First-principles data

Task: estimate the result of a collision-limit estimate on PBE0-D3(BJ) with Lindemann falloff for the gas-phase reaction HfI3 → HfI2 + I (remark: not checked against measurements).
Answer: log₁₀ k_ub (s⁻¹), upper bound at T = 300 °C and p(N2) = 100 Pa -18.8

Task: estimate the result of a collision-limit estimate on CCSD(T)//PBE0-D3(BJ) with Lindemann falloff for the gas-phase reaction CH2CCHNCH2 → CH2NCHCCH + H (remark: not checked against measurements).
Answer: log₁₀ k_ub (s⁻¹), upper bound at T = 300 °C and p(N2) = 100 Pa -15.2

Q: What does a collision-limit estimate on ωB97M(2)//PBE0-D3(BJ) with Lindemann falloff give for the gas-phase reaction BH2N(C(CH3)(NCH3))(CH3) → BH2N(C(CH3)(N))(CH3) + CH3 (remark: not checked against measurements)?
A: The log₁₀ k_ub (s⁻¹), upper bound at T = 300 °C and p(N2) = 100 Pa is -10.5.

Q: What does a collision-limit estimate on CCSD(T)//PBE0-D3(BJ) with Lindemann falloff give for the gas-phase reaction ScCp2Cl → ScCpCl + Cp (remark: not checked against measurements; the program warned about an electronic state)?
A: The log₁₀ k_ub (s⁻¹), upper bound at T = 300 °C and p(N2) = 100 Pa is -18.1.